Calculated properties

| Crystal | System | Theory | Remark | Intensity-weighted band centre (harmonic) [1/cm] | Harmonic wavenumber ν̃ of the deuterated analogue (D instead of H) [1/cm] |
|---|---|---|---|---|---|
| Q³ α-cristobalite SiO₂(101) surface (4.9 SiOH nm⁻²) | band of the Hf-O stretch of OH bonded to Hf (mixed with the bend of OH bonded to Hf; the 3rd highest in wavenumber of 3 such; 2 modes per cell) at the reacting site before the step Hf-O-H* + ZnEt2 → Hf-O-ZnEt* + C2H6 (earlier: HfCl4 binds at O-H and loses Cl as HCl, then H2O replaces the grafted group's Cl with OH, releasing HCl (three times)), 1.6 nm² cell | r2SCAN+rVV10 | such values missed their lab check in r2SCAN+rVV10 | 546 | 496 |